{"formula": "trigonal La4Sb2S3", "sg": "#164", "xc": "HSE06+D3(BJ)", "atomic volume [Å³/atom]": 30.1}
{"formula": "hexagonal Ag3In", "sg": "#187", "xc": "PET-OMAD-S (machine-learned potential)", "compression modulus [GPa]": 89}
{"formula": "tetragonal Y2ZrAs3", "sg": "#139", "xc": "GGA-PBEsol", "remark": "without LO-TO splitting", "highest Γ-point phonon frequency [cm⁻¹]": 230}
{"formula": "rhombohedral Te2Se", "sg": "#160", "case": "at 1.5 GPa", "xc": "DFT-LDA", "remark": "doubtful: the gap is so narrow that the bands may be crossed or inverted", "calculated Eg (direct) [eV]": 0.563}
{"formula": "trigonal ZrTaSnSe6", "sg": "#156", "xc": "DFT-LDA", "DOS near EF (about ±0.2 eV) [states/eV per atom]": 0.306}
{"formula": "tetragonal Au2CdSiTe4", "sg": "#121", "case": "on the lattice of Au2ZnSiTe4", "xc": "GGA-PBEsol", "remark": "without LO-TO splitting", "highest Γ-point phonon frequency [cm⁻¹]": 352}
{"formula": "tetragonal InYSn2", "sg": "#123", "xc": "PET-MAD-S 1.6 (machine-learned potential)", "heat of formation [eV per atom]": -0.46}
{"formula": "monoclinic ordered In0.25Ga0.5Al0.25Sb", "sg": "#8", "xc": "r2SCAN meta-GGA", "atomic volume [Å³/atom]": 30.5}
{"formula": "cubic V2MoIr", "sg": "#225", "xc": "PET-OMat-S (machine-learned potential)", "remark": "without LO-TO splitting", "highest Γ-point phonon frequency [cm⁻¹]": 228}
{"formula": "tetragonal ordered Ga0.5Al0.5P", "sg": "#115", "case": "-2.4% biaxial strain in the (110) plane, other dimensions held", "xc": "r2SCAN meta-GGA", "total energy per atom referenced to zero strain [meV atom⁻¹]": 16.38, "average in-plane stress (σxx + σyy)/2 (tensile > 0) [GPa]": -5.488}
{"formula": "triclinic Nb2VFe3Ir3Ni3", "sg": "#2", "xc": "r2SCAN meta-GGA", "remark": "doubtful", "mass per unit volume [g/cm^3]": 12.21, "average nearest-neighbor distance [Å]": 2.612, "cell parameter a [Å]": 5.293, "lattice parameter b [Å]": 5.293, "c-axis lattice parameter [Å]": 6.481, "V–neighbour distance averaged over the 12 closest atoms [Å]": 2.627}
{"formula": "tetragonal Ag2InBS4", "sg": "#82", "case": "+1% biaxial strain in the (001) plane", "xc": "r2SCAN meta-GGA", "cell parameter a [Å]": 5.716, "c-axis lattice parameter [Å]": 9.957, "mass per unit volume [g/cm^3]": 4.794, "average nearest-neighbor distance [Å]": 2.170, "shortest center-to-vertex distance in the S coordination polyhedron [Å]": 1.942, "d_max from S to its first coordination shell [Å]": 1.942}